AuIn6Bi2 [P2/m], (110) surface, 7.6 Å film by MS1 (remark: doubtful: it includes the strain energy of another functional's geometry) => surface energy 0.35 J/m²
scandium gallium aluminum nitride Sc₄GaAlN₂ [P-6m2], (11-20) facet, 6.4 Å thick film by HISS (remark: doubtful: it includes the strain energy of another functional's geometry) => surface energy 1.55 J/m²
intermetallic LaY₄Al₅ [P4/mmm], (101) facet, 10.6 Å thick film by hybrid DFT (HSE06) (remark: doubtful: it includes the strain energy of another functional's geometry) => surface energy 1.34 J/m²
intermetallic Nb₃V [Fm-3m], (110) facet, 9.1 Å thick film by PET-MAD-S 1.6 (machine-learned potential) => surface energy 2.29 J/m²
MgS2 [Pa-3], (001) surface, 9.1 Å film by hybrid DFT (HSE06) => surface energy 0.42 J/m²
CoCuSnBi [P3m1], (11-20) surface, 4.1 Å film by DFT (r2SCAN) => surface energy 0.79 J/m²
intermetallic TiTaCo₂ [P4/mmm], (110) facet, 4.0 Å thick film by DFT-PBEsol => surface energy 2.34 J/m²
Sr₂Ag₂NiO₂Se₂ [I4/mmm], (100) facet, 4.0 Å thick film by PBEsol+SOC (remark: doubtful: it includes the strain energy of another functional's geometry) => surface energy 0.81 J/m²
intermetallic Zr₅MoRh₄ [P4/mmm], (110) facet, 7.0 Å thick film by rMS-RPBEl (remark: doubtful: it includes the strain energy of another functional's geometry) => surface energy 1.74 J/m²
barium silver arsenide BaAg₄As₂ [P4₂/mnm], (001) facet, 8.6 Å thick film by vdW-DF2 (remark: doubtful: it includes the strain energy of another functional's geometry) => surface energy 0.61 J/m²
AlB2-type thorium disilicide, (10-11) facet, 10.7 Å thick film by DFT (r2SCAN) => surface energy 0.96 J/m²
calcium magnesium oxide Ca₆Mg₂O [Fm-3m], (111) facet, 17.5 Å thick film by hybrid DFT (HSE06) (remark: doubtful: it includes the strain energy of another functional's geometry) => surface energy 0.62 J/m²
Sc₆As₂S [C2/m], (110) facet, 3.5 Å thick film by PET-OMat-S (machine-learned potential) => surface energy 1.26 J/m²
MgCu₂SiSe₃Te [Cm], (010) facet, 4.1 Å thick film by optPBE-vdW (remark: doubtful: it includes the strain energy of another functional's geometry) => surface energy 0.45 J/m²
α-PbO2-type stannic oxide, (110) facet, 7.3 Å thick film by DFT (LDA) (remark: doubtful: it includes the strain energy of another functional's geometry) => surface energy 1.50 J/m²
intermetallic CaRh₂Al₂ [P4/nmm], (100) facet, 6.4 Å thick film by DFT (LDA) (remark: doubtful: it includes the strain energy of another functional's geometry) => surface energy 1.73 J/m²